At the r2SCAN level, Cd$_{2}$OTe (I$\bar{4}$2d) (biaxially strained by -1.5% in the (100) plane) shows a V/N of 23.8 Å^3/atom. According to LDA, β-cristobalite SiO$_{2}$ (I$\bar{4}$2d) has an incompressibility of 28 GPa. As measured, SiO2 (amorphous, fused quartz) has a bulk modulus of 36.4 GPa (ultrasonic). At the HSE06 level, TaIrCo4 (F-43m) (remark: doubtful: it includes the strain energy of another functional's geometry) shows a ΔH$_{f}$ of -0.20 eV per atom. According to PBEsol+DMFT, HfMnSb (P4/nmm) has a theoretical E$_{g}$ of 0.00 eV. According to r2SCAN, Cu2CdSnS2Se2 (P1) (P1 order with 67% unlike pairs) has a cell length a of 5.659 Å, a b-axis length of 5.663 Å, a c-axis length of 6.972 Å, a mass density of 5.276 g/cm3 and an average distance from each atom to its closest neighbor of 2.377 Å. According to PET-OMat-S (machine-learned potential), Nb$_{3}$ZrBi$_{2}$P$_{2}$ (niobium zirconium bismuth phosphide) (P3m1) has an incompressibility of 118 GPa. At the HSE06 level, KAuCdS2 (P2/c) (+1% uniaxial strain along [100]) shows a V/N of 27.2 Å^3/atom. According to r2SCAN, Ag$_{2}$Cu$_{2}$TiS$_{4}$ (silver copper titanium sulfide) (I$\bar{4}$2m) has an incompressibility of 64 GPa. According to r2SCAN, Co$_{3}$PdPt$_{2}$ intermetallic (Amm2) (same cell size and shape as Co$_{3}$PdNi$_{2}$) has a net magnetization of 1.16 μB/atom. At the PET-MAD-S 1.6 (machine-learned potential) level, Li3SbTe4 (Cmmm) shows a lowest ω$_{opt}$(Γ) (< 0 if imaginary) of 39.44 1/cm. At the HSE06 level, Ag$_{2}$SiSe$_{3}$ (Cc) (external pressure of 1.5 GPa) shows a theoretical minimum direct band gap of 2.267 eV. At the optPBE-vdW level, MnFeZn4 (Immm) shows a net magnetization of 0.85 μB/atom.